DFT results

Formula  Symmetry  Case  Method  Remark  Result  observed
monoclinic InSc2YN4  Cm, No. 8  -  PBE  doubtful: it includes the strain energy of another functional's geometry  ΔEf -1.30 eV/atom  -
VAsO5  P-1  +1% biaxial strain in the (001) plane  GLLB-SC  doubtful  harmonic mean of the directional hole effective masses 7.816 m0  -
orthorhombic MoNbN2  Pmm2, No. 25  -  PBEsol  without LO-TO splitting  highest phonon wavenumber at q = 0 (without LO–TO splitting) 604 cm-1  -
hexagonal SnHgS2  P-6m2, No. 187  -  HSE03  -  calculated smallest valence-to-conduction band gap at the same k-point 0.531 eV  -
hexagonal BN  P-6m2, No. 187  -  r2SCAN+rVV10  doubtful  harmonic mean of the directional hole effective masses 0.943 m0  -
cubic ZnS  -  -  HSE06+SOC  -  calculated smallest valence-to-conduction band gap at the same k-point 3.207 eV  band gap = 3.6 eV (sphalerite, at Γ)
CuAu-ordered Ga0.5Al0.5N  -  -  PBEsol+D3  -  calculated VBM–CBM gap 2.79 eV  -
orthorhombic Ga2InSc2La2N7  Imm2, No. 44  same cell size and shape as Y2Sc2InGa2N7  r2SCAN  -  average nearest-neighbor distance 2.158 Å; La-site bond length averaged over the 6 nearest neighbours 2.416 Å  -
orthorhombic AlGa2PAs2  Imm2, No. 44  under biaxial strain of -0.5% in the (001) plane  PBE  doubtful  static εr 13.6  -
tetragonal ordered Sc0.75Al0.25N  I4/mmm, No. 139  under biaxial strain of +1% in the (001) plane  PBEsol  without LO-TO splitting  highest phonon wavenumber at q = 0 (without LO–TO splitting) 613 cm-1  -
Fe3Sb  Pm-3m  -  SevenNet-l3i5 (machine-learned potential)  -  mean atomic volume 13.6 Å^3/atom  -
orthorhombic ordered In0.8Al0.2P0.4Sb0.6  Imm2, No. 44  under biaxial strain of -1% in the (001) plane  LDA  -  mean atomic volume 28.8 Å^3/atom  -